We ran DFT-PBEsol on Hg6S5Se (space group P-3m1) (remark: doubtful) and found that its density of states within about 0.4 eV of the Fermi level is 0.319 states/eV per atom.

We ran MACE-MPA-0 (machine-learned potential) on MgCdSn2O6 (space group Pmn21) ((001) biaxial strain, ε = -0.75%) and found that its volume is 11.8 Å³ per atom.

We ran DFT-r2SCAN on a 2D form of ZrSnSe4 (biaxial in-plane strain ε = -0.75%) and found that its energy relative to the unstrained cell is 1.277 meV/atom and its mean in-plane stress, positive in tension is -0.605 N/m.

We ran DFT-PBE on MnSn3Te4 (space group Pm-3m) (remark: not the ground state) and found that its volume is 31.0 Å³ per atom.

When CdS (space group P63mc) is calculated with DFT-PBE, the energy of formation is -0.66 eV per atom. Experiment gives CdS (hexagonal, P63mc) a formation enthalpy of -149.4 kJ/mol (298 K).

When CaNi2P2 (space group I4/mmm) (+2.4% [001] uniaxial strain) is calculated with MACE-MPA-0 (machine-learned potential), the energy relative to the unstrained cell is 3.283 meV/atom and the uniaxial stress, positive in tension is 2.910 GPa.

We ran PET-MAD-S 1.6 (machine-learned potential) on W2Mo (space group P-3m1) ((0001)-plane biaxial strain: +1.5%, cell clamped out of plane) (remark: without LO-TO splitting) and found that its top optical phonon is 189 cm⁻¹.

We ran rVV10 on MoSnTe4 (space group P3m1) and found that its energy of formation is 0.06 eV per atom.